{"compound": "H-atom loss on electron ionization of gaseous OCH2CF3 (products: CF3CHO⁺ + H + 2 e⁻)", "system": "parent molecule: 2,2,2-trifluoroethoxyl radical", "method": "PBE0-D3(BJ)//ωB97X-D3(BJ)", "remark": "not checked against measurements", "thermochemical threshold at 0 K [eV]": 12.04}
{"compound": "O-loss channel forming PtBr⁻ in DEA to gaseous PtOBr", "method": "r2SCAN-D4//ωB97X-D3(BJ)", "remark": "not checked against measurements; includes a large, rough spin-orbit shift; a ground state's spin is unsure", "thermochemical threshold at 0 K [eV]": 2.32}
{"compound": "appearance of Sr⁺ from gas-phase SrH under electron impact (co-products: H + 2 e⁻)", "method": "ωB97M-V//ωB97X-D3(BJ)", "remark": "not checked against measurements", "thermochemical threshold at 0 K [eV]": 7.41}
{"compound": "gas-phase ion-pair formation e⁻ + Ru(allyl)Cl(CO) → Ru(allyl)(CO)⁺ + Cl⁻ + e⁻", "method": "r2SCAN-D4//ωB97X-D3(BJ)", "remark": "not checked against measurements", "thermochemical threshold at 0 K [eV]": 7.61}
{"compound": "gas-phase dissociative ionization e⁻ + BMe(OMe)2 → BMe(OMe) + OCH3⁺ (rearranged) + 2 e⁻", "method": "B2GP-PLYP-D3(BJ)//ωB97X-D3(BJ)", "remark": "not checked against measurements", "thermochemical threshold at 0 K [eV]": 12.87}
{"compound": "gas-phase dissociative electron attachment e⁻ + Zn(NHtBu) → Zn + NHtBu⁻", "method": "B2GP-PLYP-D3(BJ)//ωB97X-D3(BJ)", "remark": "not checked against measurements", "thermochemical threshold at 0 K [eV]": 0.09}
{"compound": "gas-phase dissociative electron attachment e⁻ + SnH2Et → SnH2⁻ + C2H5", "method": "CCSD(T)//ωB97X-D3(BJ)", "remark": "not checked against measurements", "thermochemical threshold at 0 K [eV]": 0.38}
{"compound": "F⁻ production by DEA to gas-phase RuO3F2 with RuO3F as the neutral fragment", "method": "B2GP-PLYP-D3(BJ)//ωB97X-D3(BJ)", "remark": "not checked against measurements; the double hybrid and the other functionals disagree", "thermochemical threshold at 0 K [eV]": -2.30}